amorphous phase of InGaZnO4 (270 K/ps quench), In atom (bonded to 5 O; 3.89 Å from the defect) at interstitial H (charge -1; as H on metal; nearest metals Zn at 1.7 Å, In at 1.8 Å, Zn at 2.9 Å, Ga at 3.2 Å and In at 3.4 Å) | r²SCAN (remark: such values missed their lab check, which had only other elements; a learned potential made the glass; usually not the lowest form at this charge; includes a lasting rearrangement of the glass) | ¹¹⁵In NQCC (C_Q) 224 MHz | electric field gradient asymmetry parameter 0.10